Computed values

| compound | theory | remark | 0 K thermochemical limit for the reaction [eV] |
|---|---|---|---|
| dissociative ionization of gaseous SnCl2(NH2)2 to SnCl2(NH2)⁺ + NH2 + 2e⁻ by electron impact | CCSD(T)//ωB97X-D3(BJ) | not checked against measurements | 11.10 |
| gas-phase dissociative ionization e⁻ + As(OMe)2 → As(OMe)⁺ + OCH3 + 2 e⁻ | r²SCAN-D4//ωB97X-D3(BJ) | not checked against measurements | 10.94 |
| the gas-phase dissociative electron attachment e⁻ + PO(OMe)2 → PO(OMe) + OCH3⁻ | CCSD(T)//ωB97X-D3(BJ) | not checked against measurements | 0.32 |
| gas-phase dissociative ionization e⁻ + SiMe2Cl → SiMe2⁺ + Cl + 2 e⁻ | PBE0-D3(BJ)//ωB97X-D3(BJ) | not checked against measurements | 11.54 |